Computed values

DFT-LDA predicts that ZnSnN₂ (P3m1, #156) has an E_form of -0.32 eV atom⁻¹.
r2SCAN+rVV10 gives ZrMoS₄ (P6̄m2, #187) a V/N of 20.2 A^3/atom.